low-density a-InGaZnO4 (ρ = 4.75 g/cm³), In atom (bonded to 5 O; 3.92 Å from the defect) at an O vacancy holding one H (charge -1; as H on metal; the missing O was bonded to 1 In, 1 Ga and 1 Zn; nearest metals In at 2.0 Å, Zn at 2.0 Å, Ga at 2.0 Å, Ga at 3.0 Å and Zn at 3.7 Å) by r2SCAN (remark: such values missed their lab check, which had only other elements; a learned potential made the glass; it may ionize in a larger cell; metals trap two of the electrons, and in HSE06 such forms are almost never as stable as charge +1) → quadrupole coupling C_Q of ¹¹⁵In 307 MHz, field-gradient asymmetry η 0.18
α-cristobalite SiO2(101) surface with 4.9 single silanols/nm², etch step (*O)3SiF + HBr(g) → (*O)2SiBrF + *OH (HBr breaking the Si-O back bond), 1.63 nm² cell by HSE06-D3(BJ)//r2SCAN+rVV10 with a ωB97M-V cluster correction (remark: not checked against measurements) → adsorption energy before reaction (negative if bound) -0.35 eV, reaction energy (from the separated reactants to the product) 0.88 eV